Within DFT (r2SCAN), kyawthuite (BiSbO4) (C2/c) is found to have an effective mass of electrons of 0.80 m_0. Cm3TaO7 (Cmcm, orthorhombic) was studied in r²SCAN+rVV10, where its effective mass of electrons equals 2.64 m_0. InGaO3 (Pna21) was studied in HSE06 with spin-orbit coupling where it matters, over all directions, where its effective mass of electrons equals 0.25 m_0. Within r²SCAN, without spin-orbit coupling, over all directions, Tl4ZrO4 (P-1, triclinic) is found to have an effective mass of electrons of 1.00 m_0. Within r²SCAN, without spin-orbit coupling, over all directions, ZnBe2S3 (Cc, monoclinic) is found to have an effective mass of electrons of 0.50 m_0. Within HSE06 with spin-orbit coupling where it matters, over all directions, HoOCl (P4/nmm, tetragonal) (remark: without spin-orbit coupling) is found to have an effective mass of electrons of 0.48 m_0. Within r²SCAN+rVV10, GaAl3Ge4As4O24 (P-3) is found to have an effective mass of electrons of 0.35 m_0. Ga4SnSb2Te (I-42m, tetragonal) (carriers: electrons) was studied in HSE06 with spin-orbit coupling where it matters, over all directions, where its effective mass of electrons equals 0.04 m_0.